Calculated properties

1. bare W(110), trichloro(cyclopentadienyl)hafnium adsorbed on a full inhibitor layer of butanethiol (bound by BuSH → C4H9* + S* + ½ H2; 2.7 per nm²), less one molecule per cell,, 1.48 nm² cell: r²SCAN+rVV10 closest Cl···W contact, Cl of the molecule to W of the surface 2.55 Å, closest Hf···W contact, Hf of the molecule to W of the surface 2.90 Å, elevation of the precursor's Hf above the highest non-hydrogen atom of the undisturbed layer -1.8 Å, net Bader charge on the adsorbed molecule -0.61 e